First-principles data

r²SCAN predicts that intermetallic TiTaRu<sub>2</sub> (space group R-3m) has a volume of 15.1 Å³ per atom. r²SCAN gives RaTaO3 (space group Pm-3m) a volume of 14.1 Å³ per atom. r²SCAN predicts that K<sub>2</sub>CdSnS<sub>4</sub> (potassium cadmium tin sulfide) (space group I-4) has a volume of 28.8 Å³ per atom. r2SCAN+rVV10 predicts that KPd<sub>3</sub>Bi<sub>2</sub>Te<sub>2</sub> (potassium palladium bismuth telluride) (space group P-3m1) has a volume of 25.8 Å³ per atom. r2SCAN+rVV10 gives Cl4 I2 K2 Te1 (space group C2/m) a volume of 33.1 Å³ per atom. r2SCAN+rVV10 predicts that Hg2 I1 In1 Se3 (space group C2/m) has a volume of 28.7 Å³ per atom. r2SCAN+rVV10 predicts that intermetallic PrRhTl<sub>4</sub>Pb (space group P4/mmm) has a volume of 25.6 Å³ per atom. GGA-PBE gives BaSrTl6 (space group P4/mmm) a volume of 32.8 Å³ per atom.